{"formula": "initially bare rutile GeO2(110) surface at HBr coverage of 0.9 nm⁻²", "case": "1.07 nm² slab cell", "xc": "r²SCAN+rVV10", "remark": "from a provisional projection; sensitive to the slab's thickness", "mean Br-Ge ICOHP for added Br bonded to 1 Ge [eV]": -5.09, "⟨ICOBI⟩(Br–Ge), added Br, CN_Ge = 1": 0.72}